Calculated properties

hafnia (HfO2) (space group Pca21, orthorhombic) / PBEsol (remark: doubtful: it includes the strain energy of another functional's geometry) / formation energy: -3.5 eV per atom; vs experimental value: HfO2 (phase not stated): formation enthalpy = -1113 kJ/mol (298 K)
ordered W0.75Mo0.25O3 (space group P4/mmm, tetragonal), -1% [100] uniaxial strain / PET-MAD-S 1.6 (machine-learned potential) / energy relative to the unstrained cell: 2.419 meV/atom / uniaxial stress, positive in tension: -5.860 GPa